Computed values

| Formula | Symmetry | Theory | Result | experimental value |
|---|---|---|---|---|
| K2NaCeCl6 | P21/c, monoclinic | r²SCAN+U shifted to the HSE06 gap | static refractive index n(0) 1.56; high-frequency dielectric constant 2.44; n(589 nm) 1.57; birefringence in the long-wavelength limit 0.004; birefringence value (Δn) at λ = 589 nm 0.004; Abbe number 62 | - |
| LiLa2AsO6 | C2/m | r²SCAN shifted to the HSE06 gap | static refractive index n(0) 2.04; high-frequency dielectric constant 4.15; n(589 nm) 2.07; birefringence in the long-wavelength limit 0.029; birefringence value (Δn) at λ = 589 nm 0.031; Abbe number 44 | - |
| beta-As2Te3 | R-3m, rhombohedral | r²SCAN+rVV10 shifted to the HSE06 gap | static refractive index n(0) 6.92; high-frequency dielectric constant 48.0; n(589 nm) 5.40; birefringence in the long-wavelength limit 0.729; birefringence value (Δn) at λ = 589 nm 1.001; photon energy at which the direct absorption coefficient reaches 1 μm⁻¹ 0.64 eV | As2Te3 (phase not stated): refractive index = 3.8 (film, wavelength 1-8 um) |
| MoSeBr | F-43m, cubic | r²SCAN shifted to the HSE06 gap | static refractive index n(0) 3.05; high-frequency dielectric constant 9.33; n(589 nm) 3.65; photon energy at which the direct absorption coefficient reaches 1 μm⁻¹ 1.99 eV; calculated onset energy in excess of the band gap E_g 0.30 eV; photon energy at which the direct absorption coefficient reaches 10 μm⁻¹ 2.33 eV | - |
| LuBi2O4I | P4/mmm, tetragonal | r²SCAN shifted to the HSE06 gap | static refractive index n(0) 2.42; high-frequency dielectric constant 5.88; n(589 nm) 2.56; birefringence in the long-wavelength limit 0.066; birefringence value (Δn) at λ = 589 nm 0.080; photon energy at which the direct absorption coefficient reaches 1 μm⁻¹ 2.78 eV | - |
| Na5BiSe4 | Immm, orthorhombic | r²SCAN shifted to the HSE06 gap+SOC | static refractive index n(0) 2.56; high-frequency dielectric constant 6.53; n(589 nm) 3.16; birefringence in the long-wavelength limit 0.103; birefringence value (Δn) at λ = 589 nm 0.478; photon energy at which the direct absorption coefficient reaches 1 μm⁻¹ 1.74 eV | - |
| LiPrO2 | P21/c, monoclinic | r²SCAN shifted to the HSE06 gap | static refractive index n(0) 1.97; high-frequency dielectric constant 3.88; n(589 nm) 2.01; birefringence in the long-wavelength limit 0.025; birefringence value (Δn) at λ = 589 nm 0.027; Abbe number 39 | - |
| K3Tl3ZnF8 | R-3m | r²SCAN shifted to the HSE06 gap | static refractive index n(0) 1.67; high-frequency dielectric constant 2.80; n(589 nm) 1.71; birefringence in the long-wavelength limit 0.027; birefringence value (Δn) at λ = 589 nm 0.040; Abbe number 24 | - |
| Tl4Pm3HoS8 | R-3m, rhombohedral | r²SCAN+rVV10 shifted to the HSE06 gap | static refractive index n(0) 2.59; high-frequency dielectric constant 6.69; n(589 nm) 2.77; birefringence in the long-wavelength limit 0.049; birefringence value (Δn) at λ = 589 nm 0.064; photon energy at which the direct absorption coefficient reaches 1 μm⁻¹ 3.03 eV | - |
| Cs2MoI4Cl2 | P-1 | r²SCAN+U+rVV10 shifted to the HSE06 gap | static refractive index n(0) 3.14; high-frequency dielectric constant 9.88; n(589 nm) 1.94; birefringence in the long-wavelength limit 2.325; birefringence value (Δn) at λ = 589 nm 0.872; photon energy at which the direct absorption coefficient reaches 1 μm⁻¹ 0.42 eV | - |
| KAuSe2 | P4/mbm | r²SCAN+rVV10 shifted to the HSE06 gap | static refractive index n(0) 2.79; high-frequency dielectric constant 7.81; n(589 nm) 3.59; birefringence in the long-wavelength limit 0.776; birefringence value (Δn) at λ = 589 nm 1.422; photon energy at which the direct absorption coefficient reaches 1 μm⁻¹ 2.11 eV | - |
| C24H22O12P4Rb2 | P-1 | r²SCAN+rVV10 shifted to the HSE06 gap | static refractive index n(0) 1.80; high-frequency dielectric constant 3.26; n(589 nm) 1.87; birefringence in the long-wavelength limit 0.359; birefringence value (Δn) at λ = 589 nm 0.456; Abbe number 15 | - |
| CsInGeCl6 | P312, trigonal | r²SCAN+rVV10 shifted to the HSE06 gap | static refractive index n(0) 1.78; high-frequency dielectric constant 3.15; n(589 nm) 1.82; birefringence in the long-wavelength limit 0.022; birefringence value (Δn) at λ = 589 nm 0.025; Abbe number 25 | - |
| Cs2Cu2HgCl6 | C2/m | r²SCAN+rVV10 shifted to the HSE06 gap | static refractive index n(0) 2.09; high-frequency dielectric constant 4.39; n(589 nm) 2.18; birefringence in the long-wavelength limit 0.144; birefringence value (Δn) at λ = 589 nm 0.096; photon energy at which the direct absorption coefficient reaches 1 μm⁻¹ 1.51 eV | - |
| CsTiP2O7 | P21/c, monoclinic | r²SCAN+U shifted to the HSE06 gap | static refractive index n(0) 1.66; high-frequency dielectric constant 2.76; n(589 nm) 1.68; birefringence in the long-wavelength limit 0.048; birefringence value (Δn) at λ = 589 nm 0.054; Abbe number 49 | - |
| Y4AlSiO8N | P21/c, monoclinic | r²SCAN shifted to the HSE06 gap | static refractive index n(0) 1.85; high-frequency dielectric constant 3.42; n(589 nm) 1.88; birefringence in the long-wavelength limit 0.019; birefringence value (Δn) at λ = 589 nm 0.021; Abbe number 47 | - |
| KSrAs | Pnma, orthorhombic | r²SCAN+rVV10 shifted to the HSE06 gap | static refractive index n(0) 2.44; high-frequency dielectric constant 5.97; n(589 nm) 2.85; birefringence in the long-wavelength limit 0.050; birefringence value (Δn) at λ = 589 nm 0.241; photon energy at which the direct absorption coefficient reaches 1 μm⁻¹ 2.16 eV | - |
| K4ScPu3Te8 | R-3m, rhombohedral | r²SCAN+rVV10 shifted to the HSE06 gap | static refractive index n(0) 2.52; high-frequency dielectric constant 6.35; n(589 nm) 2.89; birefringence in the long-wavelength limit 0.295; birefringence value (Δn) at λ = 589 nm 0.599; photon energy at which the direct absorption coefficient reaches 1 μm⁻¹ 1.75 eV | - |
| CdSb2F12 | P-1, triclinic | r²SCAN+rVV10 shifted to the HSE06 gap | static refractive index n(0) 1.48; high-frequency dielectric constant 2.19; n(589 nm) 1.49; birefringence in the long-wavelength limit 0.006; birefringence value (Δn) at λ = 589 nm 0.006; Abbe number 76 | - |
| KLi2CeCl6 | R3, rhombohedral | r²SCAN+U shifted to the HSE06 gap | static refractive index n(0) 1.62; high-frequency dielectric constant 2.62; n(589 nm) 1.63; birefringence in the long-wavelength limit 0.010; birefringence value (Δn) at λ = 589 nm 0.010; Abbe number 61 | - |
| SrRuO4 | I41/a | r²SCAN shifted to the HSE06 gap | static refractive index n(0) 2.17; high-frequency dielectric constant 4.69; n(589 nm) 2.33; birefringence in the long-wavelength limit 0.066; birefringence value (Δn) at λ = 589 nm 0.102; photon energy at which the direct absorption coefficient reaches 1 μm⁻¹ 2.46 eV | - |
| C22H36CoN6O12 | P-1 | r²SCAN+rVV10 shifted to the HSE06 gap | static refractive index n(0) 1.63; high-frequency dielectric constant 2.65; n(589 nm) 1.65; birefringence in the long-wavelength limit 0.244; birefringence value (Δn) at λ = 589 nm 0.264; Abbe number 45 | - |
| LaAlS3 | Pna21 | r²SCAN shifted to the HSE06 gap | static refractive index n(0) 2.35; high-frequency dielectric constant 5.52; n(589 nm) 2.46; birefringence in the long-wavelength limit 0.044; birefringence value (Δn) at λ = 589 nm 0.051; Abbe number 17 | - |
| Rb2MnS2 | Ibam, orthorhombic | r²SCAN+rVV10 shifted to the HSE06 gap | static refractive index n(0) 1.96; high-frequency dielectric constant 3.84; n(589 nm) 2.04; birefringence in the long-wavelength limit 0.107; birefringence value (Δn) at λ = 589 nm 0.131; Abbe number 17 | - |